First-principles data

Compound  Space group  Case  Method  Remark  Surface energy σ [J/m2]
HfCuGe$_2$  #129  (100)-oriented surface, 9.4 Å thick  DFT-HSE06  doubtful: it includes the strain energy of another functional's geometry  1.87
RbLiCd$_3$O$_4$  #8  (010)-oriented surface, 7.3 Å thick  DFT-r2SCAN  doubtful: it includes the strain energy of another functional's geometry  0.83
Y3CuZn2  P4/mmm  (101) surface, 13.2 Å film  BEEF-vdW  doubtful: it includes the strain energy of another functional's geometry  1.32
Co$_2$TlSe$_2$  #139  (101)-oriented surface, 3.6 Å thick  SevenNet-l3i5 (machine-learned potential)  -  0.43
Ba$_3$Ni$_2$O$_6$  #139  (101)-oriented surface, 7.6 Å thick  DFT-r2SCAN  -  0.72
TiCuAl  P-6m2  (11-20) surface, 8.4 Å film  vdW-DF-C09  doubtful: it includes the strain energy of another functional's geometry  2.31
MgCu$_2$SiSSe$_3$  #8  (010)-oriented surface, 7.9 Å thick  DFT-PBEsol  -  0.57
Cs2CeCl6  P-3m1  (0001) surface, 6.0 Å film  DFT (LDA)  doubtful: it includes the strain energy of another functional's geometry  0.10